Calculated properties

- the reaction SiH4* → SiH3* + H* on Si-terminated C54-TiSi2(111) precovered with 3.7 N(CH3)2 per nm², 1.36 nm² cell: harmonic transition-state theory on RPBE//rev-vdW-DF2 (remark: the barrier may be far too high, as the top wasn't joined to the reactant; any barrier to entering the layer is left out; no saddle, as the path falls straight to the products) log10 of the reactive sticking coefficient at 300 °C, neglecting site blocking by the layer -14.7
- reaction Ni(tmeda)Cl2* → NiCl2* + tmeda* on Ni/Si-terminated NiSi(111) precovered with 2.6 N(CH3)2 per nm², 1.54 nm² cell, tmeda: tetramethylethylenediamine: harmonic transition-state theory on RPBE//rev-vdW-DF2 (remark: the path may rise further; any barrier to entering the layer is left out; only an estimate, as no saddle converged; may be too fast, as any rise to the separated fragments isn't counted; may be bound too weakly, as this method favours another spin) log10 of the reactive sticking coefficient at 300 °C, neglecting site blocking by the layer -21.3
- reaction Mo((CH3)3CN)2(N(CH3)2)2* → Mo((CH3)3CN)2(N(CH3)2)* + N(CH3)2* on Mo(321) precovered with 3.0 N(CH3)2 per nm², supercell area of 1.67 nm²: harmonic transition-state theory on r2SCAN+rVV10//rev-vdW-DF2 (remark: the same calculation in rev-vdW-DF2 missed its lab check on clean surfaces' barriers; any barrier to entering the layer is left out; may be too fast, as any rise to the separated fragments isn't counted) log10 of the reactive sticking coefficient at 300 °C, neglecting site blocking by the layer -11.9
- SiHCl₃(a) → SiHCl₂(a) + Cl(a) on Si-terminated TaSi₂(101̄2) predosed to a coverage of 17.7 Ta atoms/nm², supercell area of 1.53 nm²: harmonic transition-state theory on r2SCAN+rVV10//rev-vdW-DF2 (remark: the same calculation in rev-vdW-DF2 missed its lab check on clean surfaces' barriers; the layer has a lower arrangement that the search missed; the saddle is mainly another motion than the bond's breaking; further bonds break past the saddle) log10 of the reactive uptake coefficient per gas-surface collision at T = 300 °C 0.0
- Ru(acac)2(CO)₂* → Ru(CH₃C(O)CHC(CH₂)O)(acac)(CO)₂* + H* step on Ru(0001) with 5.0 CH₃ per 100 Å² preadsorbed, 1.59 nm² cell, acac: acetylacetonate: harmonic transition-state theory on r2SCAN+rVV10//rev-vdW-DF2 (remark: the same calculation in rev-vdW-DF2 missed its lab check on clean surfaces' barriers; any barrier to entering the layer is left out; may be too fast, as any rise to the separated fragments isn't counted) log10 of the reactive sticking coefficient at 300 °C, neglecting site blocking by the layer 0.0
- Si₃H₈(a) → SiH₃SiHSiH₃(a) + H(a) on Si-terminated NbSi₂(101̄2) predosed to a coverage of 9.1 Cl atoms/nm², supercell area of 1.53 nm²: harmonic transition-state theory on rev-vdW-DF2 (remark: this method missed its lab check on clean surfaces' barriers; the layer has a lower arrangement that the search missed; the barrier may be too high, as the path starts above the reactants' lowest state; the surface itself rearranges; the layer rearranges into a higher form than its reference, and a lower one may exist; the search may have missed a lower arrangement of the layer; may include a further rebuilding of the surface) log10 of the reactive sticking coefficient at 300 °C, neglecting site blocking by the layer -19.5
- reaction Ir(hfac)(CO)2* → Ir(CO)2* + hfac* on Ir(211) precovered with 7.7 NH per nm², 1.82 nm² cell, hfac: hexafluoroacetylacetonate: harmonic transition-state theory on r2SCAN+rVV10//rev-vdW-DF2 (remark: the same calculation in rev-vdW-DF2 missed its lab check on clean surfaces' barriers; the barrier may be far too high, as the path may not begin at the reactant's lowest pose; DFT didn't follow the whole path; may be too fast, as any rise to the separated fragments isn't counted) log10 of the reactive sticking coefficient at 300 °C, neglecting site blocking by the layer 0.0
- elementary step SiHCl₃* → SiCl₃* + H* on the Si termination of tetragonal MoSi₂(112) at 16.9 nm⁻² F precoverage, supercell area of 1.24 nm²: harmonic transition-state theory on optB88-vdW//rev-vdW-DF2 (remark: the same calculation in rev-vdW-DF2 missed its lab check on clean surfaces' barriers; the layer has a lower arrangement that the search missed; the surface itself rearranges; the layer rearranges into a higher form than its reference, and a lower one may exist; may include a further rebuilding of the surface; further bonds break past the saddle) log10 of the reactive sticking coefficient at 300 °C, neglecting site blocking by the layer -28.6
- reaction Co(iPr-dad)2* → Co(CH3CH(CH3)NCHCNCH(CH3)CH3)(iPr-dad)* + H* on Co/Si-terminated CoSi(100) precovered with 0.6 iPr-dad per nm², 1.56 nm² cell, iPr-dad: 1,4-diisopropyl-1,4-diazabutadiene: harmonic transition-state theory on r2SCAN+rVV10//rev-vdW-DF2 (remark: the same calculation in rev-vdW-DF2 missed its lab check on clean surfaces' barriers; the energy of spin polarization is rev-vdW-DF2's; any barrier to entering the layer is left out; the slab's lower magnetic state isn't used; may be too fast, as any rise to the separated fragments isn't counted) log10 of the reactive sticking coefficient at 300 °C, neglecting site blocking by the layer -0.2
- Al(C₂H₅)₃(ads) → Al(C₂H₅)₂(ads) + C₂H₅(ads) on Al₃Ti(110) (Al termination, Ti precoverage 17.9 nm⁻²), supercell area of 1.4 nm²: harmonic transition-state theory on optB88-vdW//rev-vdW-DF2 (remark: the same calculation in rev-vdW-DF2 missed its lab check on clean surfaces' barriers; the program warned about an electronic state; no saddle, and the path may rise further; may be too fast, as any rise to the separated fragments isn't counted) log10 of the reactive uptake coefficient per gas-surface collision at T = 300 °C 0.0
- elementary step WBr₅* → WBr₄* + Br* on the Si termination of tetragonal WSi₂(112) at 5.6 nm⁻² I precoverage, supercell area of 1.24 nm²: harmonic transition-state theory on optB88-vdW//rev-vdW-DF2 (remark: the same calculation in rev-vdW-DF2 missed its lab check on clean surfaces' barriers; the layer has a lower arrangement that the search missed; the surface itself rearranges; the layer rearranges into a higher form than its reference, and a lower one may exist; may include a further rebuilding of the surface; any barrier to entering the layer is left out; may be too fast, as any rise to the separated fragments isn't counted) log10 of the reactive sticking coefficient at 300 °C, neglecting site blocking by the layer -3.1
- reaction Rh(acac)(cod)* → Rh(cod)* + acac* on Rh(211) precovered with 11.2 B per nm², 1.78 nm² cell, acac: acetylacetonate, cod: 1,5-cyclooctadiene: harmonic transition-state theory on rev-vdW-DF2 (remark: this method missed its lab check on clean surfaces' barriers; may be too fast, as any rise to the separated fragments isn't counted) log10 of the reactive uptake coefficient per gas-surface collision at T = 300 °C 0.0
- reaction Ni(CH2CHCH2)(Cp)* → Ni(CH2CHCH2)* + (Cp)* on Si-terminated NiSi2(111) precovered with 5.2 I per nm², supercell area of 1.15 nm²: harmonic transition-state theory on r2SCAN+rVV10//rev-vdW-DF2 (remark: the same calculation in rev-vdW-DF2 missed its lab check on clean surfaces' barriers; any barrier to entering the layer is left out; DFT didn't follow the whole path; may be too fast, as any rise to the separated fragments isn't counted) log10 of the reactive sticking coefficient at 300 °C, neglecting site blocking by the layer -4.0
- SiI₃OCH₃* decomposition to CH₃O* and SiI₃* over the Si-terminated (210) facet of HfSi (lattice parameters ordered b < c < a): harmonic transition-state theory on rev-vdW-DF2 (remark: this method missed its lab check on barriers; the path may rise further; it probably has a faster way to split; only an estimate, as no saddle converged) log10 of the reactive uptake coefficient per gas-surface collision at T = 300 °C 0.0
- the reaction SiH3N(CH3)2* → SiH2N(CH3)2* + H* on Si-terminated PtSi(011) (axes b < a < c) precovered with 17.7 Pt per nm², 1.58 nm² cell: harmonic transition-state theory on optB88-vdW//rev-vdW-DF2 (remark: the same calculation in rev-vdW-DF2 missed its lab check on clean surfaces' barriers; the saddle has no imaginary mode on a rigid slab; may be too fast, as any rise to the separated fragments isn't counted) log10 of the reactive uptake coefficient per gas-surface collision at T = 300 °C 0.0
- SiH₃Cl* → SiH₂Cl* + H* on CoSi₂(111), Si-terminated, 6.3 CH₂CHCH₂ nm⁻² precoverage, supercell area of 1.12 nm²: harmonic transition-state theory on optB88-vdW//rev-vdW-DF2 (remark: the same calculation in rev-vdW-DF2 missed its lab check on clean surfaces' barriers; the barrier may be too high, as the path starts above the reactants' lowest state; the surface itself rearranges; the layer rearranges into a higher form than its reference, and a lower one may exist; the search may have missed a lower arrangement of the layer; a lower path may have been missed; DFT didn't follow the whole path) log10 of the reactive sticking coefficient at 300 °C, neglecting site blocking by the layer -18.8
- the reaction MoO2Cl2* → MoO2Cl* + Cl* on Si-terminated Mo3Si(110) precovered with 11.8 O per nm², 1.35 nm² cell: harmonic transition-state theory on RPBE//rev-vdW-DF2 (remark: the layer has a lower arrangement that the search missed; the surface itself rearranges; the layer rearranges into a higher form than its reference, and a lower one may exist; any barrier to entering the layer is left out) log10 of the reactive sticking coefficient at 300 °C, neglecting site blocking by the layer -18.9
- reaction Ru(acac)2(CO)2* → Ru(acac)(CO)2* + acac* on Al-terminated RuAl(100) precovered with 1.9 CH3CH(CH2)CH3 per nm², 1.61 nm² cell, acac: acetylacetonate: harmonic transition-state theory on rev-vdW-DF2 (remark: this method missed its lab check on clean surfaces' barriers; any barrier to entering the layer is left out; may be too fast, as any rise to the separated fragments isn't counted) log10 of the reactive sticking coefficient at 300 °C, neglecting site blocking by the layer 0.0
- reaction ScCp2Cl* → ScCp2* + Cl* on Al/Sc-terminated Al3Sc(111) precovered with 6.9 Cl per nm², supercell area of 2.03 nm²: harmonic transition-state theory on optB88-vdW//rev-vdW-DF2 (remark: the same calculation in rev-vdW-DF2 missed its lab check on clean surfaces' barriers; the barrier may be too high, as the path starts above the reactants' lowest state; any barrier to entering the layer is left out; may be too fast, as any rise to the separated fragments isn't counted) log10 of the reactive sticking coefficient at 300 °C, neglecting site blocking by the layer -2.9
- reaction Cu(P(CH3)3)(acac)* → Cu(acac)* + P(CH3)3* on Al-terminated θ-CuAl2(001) precovered with 16.4 H per nm², 1.83 nm² cell, acac: acetylacetonate: harmonic transition-state theory on rev-vdW-DF2 (remark: this method missed its lab check on clean surfaces' barriers; the saddle has no imaginary mode on a rigid slab; the surface itself rearranges; the layer rearranges into a higher form than its reference, and a lower one may exist; may include a further rebuilding of the surface; may be too fast, as any rise to the separated fragments isn't counted) log10 of the reactive sticking coefficient at 300 °C, neglecting site blocking by the layer -0.1
- surface step AlH(CH₃)₂(ads) → AlH(CH₃)(ads) + CH₃(ads) on Al/Rh-terminated RhAl(110) with a preadsorbed F coverage of 11.9 nm⁻², supercell area of 1.01 nm²: harmonic transition-state theory on optB88-vdW//rev-vdW-DF2 (remark: the same calculation in rev-vdW-DF2 missed its lab check on clean surfaces' barriers; the layer has a lower arrangement that the search missed; the surface itself rearranges; may include a further rebuilding of the surface; may be too fast, as any rise to the separated fragments isn't counted) log10 of the reactive sticking coefficient at 300 °C, neglecting site blocking by the layer 0.0
- reaction SiH3CH3* → CH3* + SiH3* on Si-terminated MnP-type RhSi(011) (axes b < a < c) precovered with 8.8 CH3 per nm², supercell area of 1.58 nm²: harmonic transition-state theory on r2SCAN+rVV10//rev-vdW-DF2 (remark: the same calculation in rev-vdW-DF2 missed its lab check on clean surfaces' barriers; the layer has a lower arrangement that the search missed; counts from the reactant's rearranged layer; the top may be too high, as its layer is in a higher form than the reactant's; the search may have missed a lower arrangement of the layer; only an estimate, as no saddle converged) log10 of the reactive sticking coefficient at 300 °C, neglecting site blocking by the layer -32.6